{"formula": "RuFeTe2Se2", "sg": "No. 10", "xc": "PBE", "remark": "doubtful", "volume [A^3/atom]": 20}
{"formula": "In4Al2As3Sb3", "sg": "P3m1", "xc": "LAK", "theoretical band gap Eg [eV]": 0.2}
{"formula": "cubic cesium lead fluoride", "sg": "No. 221", "case": "+1% uniaxial deformation along [111], cell otherwise fixed", "xc": "LDA", "average distance from each atom to its closest neighbor [Å]": 2.560, "smallest first-neighbour distance of fluorine [Å]": 2.367, "maximum distance from F to its first-shell neighbors [Å]": 2.367}
{"formula": "CdMnSiO5", "sg": "C2/c", "xc": "r2SCAN", "maximum local spin moment [μB]": 2.890}
{"formula": "Al2PAs", "sg": "No. 31", "case": "lattice fixed to that of Ga2PAs", "xc": "HSEsol", "theoretical band gap Eg [eV]": 2.3}
{"formula": "Mo2FeB2", "sg": "P4/mbm", "case": "+2% uniaxial strain along [100], other dimensions held", "xc": "SCAN", "near-Fermi-level density of states (DOS, window half-width ≈ 0.2 eV) [states/eV per atom]": 0.464, "spin polarisation of the electronic states near the Fermi level [%]": 5.97, "maximum local spin moment [μB]": 2.127}
{"formula": "Zr2V2GeSi", "sg": "No. 99", "xc": "PBE", "near-Fermi-level density of states (DOS, window half-width ≈ 0.2 eV) [states/eV per atom]": 0.490}
{"formula": "TiW2NbSi4", "sg": "Pmm2", "case": "+1% uniaxial strain along [010]", "xc": "rev-vdW-DF2", "near-Fermi-level density of states (DOS, window half-width ≈ 0.2 eV) [states/eV per atom]": 0.488, "strain energy per atom [meV atom⁻¹]": 0.485, "uniaxial stress (+ tensile, − compressive) [GPa]": 1.631}